Computed values

With HSE06, we obtain for a technetium atom occupying a germanium lattice site (Tc_Ge) in rutile germanium(IV) oxide (P4₂/mnm, tetragonal) (charge +1, spin 1, about C2h symmetry, nucleus: Tc with 6 O at 1.91 to 1.94 Å, part of the defect and with the most spin) (remark: the ground state is unsure) a spin density integrated over the atom's Voronoi cell of 1.572 electrons, a N_s↑ − N_s↓ in the atom's PAW sphere of 0.008 electrons, a p-projected spin magnetization within the atom's PAW sphere of 0.006 electrons, a d-projected spin magnetization within the atom's PAW sphere of 1.534 electrons and a f-projected spin magnetization within the atom's PAW sphere of 0.002 electrons.